DFT results

At the HSE06 level, ScNi$_2$P$_2$ (I4/mmm) shows a DOS within ~0.2 eV of E$_F$ of 0.206 states/eV per atom.

According to r2SCAN, Zr$_2$CO (R$\bar{3}$m) (under 2 GPa) has a DOS within ~0.2 eV of E$_F$ of 0.278 states/eV per atom, an avg. Fermi velocity v$_F$ of 6.733 10⁵ m/s, a free-carrier plasma energy averaged over all directions of 5.896 eV, a ħω_p,ab of 6.765 eV, a Drude ħω_p (c-axis component) of 3.573 eV and a product of resistivity and electron mean free path, averaged over directions of 12.22 10⁻¹⁶ Ω m².

At the PBEsol level, MgCu3B (Pm-3m) (on the lattice of MgNi3B) shows a DOS within ~0.2 eV of E$_F$ of 0.304 states/eV per atom, a free-carrier plasma energy averaged over all directions of 5.238 eV and a product of resistivity and electron mean free path, averaged over directions of 12.82 10⁻¹⁶ Ω m².

At the r2SCAN level, Ta$_4$WRu$_3$ (P4/mmm) shows a DOS within ~0.2 eV of E$_F$ of 0.868 states/eV per atom.

At the LDA level, Ta$_3$W$_2$Cu (P4/mmm) shows a DOS within ~0.2 eV of E$_F$ of 0.936 states/eV per atom.

According to rSCAN, Ti$_2$PdAu (Fm$\bar{3}$m) (fixed Sc$_2$PdAu cell) has a DOS within ~0.2 eV of E$_F$ of 1.056 states/eV per atom, an avg. Fermi velocity v$_F$ of 3.210 10⁵ m/s, a DOS spin polarization near E$_F$ of 33.48 % and a maximum spin magnetic moment on a single atom of 0.818 μB.

According to r2SCAN+rVV10, HfTiMoPd (F$\bar{4}$3m) has a DOS within ~0.2 eV of E$_F$ of 0.399 states/eV per atom and an avg. Fermi velocity v$_F$ of 4.024 10⁵ m/s.

At the LDA level, Cu$_3$Sn$_2$S$_2$ (R$\bar{3}$m) shows a DOS within ~0.2 eV of E$_F$ of 0.413 states/eV per atom.

According to r2SCAN, tetragonal Ag1 Ca1 In1 Si2 (#119) (remark: doubtful) has a DOS within ~0.2 eV of E$_F$ of 0.336 states/eV per atom.

According to LDA (VWN), TiIrCu (Cmcm) (under 2.5 GPa) has a DOS within ~0.2 eV of E$_F$ of 0.433 states/eV per atom.

At the v2-sregTM level, LaHg$_3$Al (I4mm) shows a DOS within ~0.2 eV of E$_F$ of 0.420 states/eV per atom.

According to WC, In$_3$AsSb$_2$ (P3m1) has a DOS within ~0.2 eV of E$_F$ of 0.051 states/eV per atom.

According to r2SCAN-L, ZrRuRhGa (F$\bar{4}$3m) has a DOS within ~0.2 eV of E$_F$ of 0.101 states/eV per atom.

According to WC, MnRuNiAl (F$\bar{4}$3m) has a DOS within ~0.2 eV of E$_F$ of 0.659 states/eV per atom, an avg. Fermi velocity v$_F$ of 1.580 10⁵ m/s, a DOS spin polarization near E$_F$ of 71.80 % and a maximum spin magnetic moment on a single atom of 3.050 μB.

According to OFR2, BaScIn$_2$ (P4/mmm) (fixed BaYIn$_2$ cell) has a DOS within ~0.2 eV of E$_F$ of 0.821 states/eV per atom and an avg. Fermi velocity v$_F$ of 3.941 10⁵ m/s.

At the LDA level, AlPdAu6 (I4/mmm) shows a DOS within ~0.2 eV of E$_F$ of 0.305 states/eV per atom.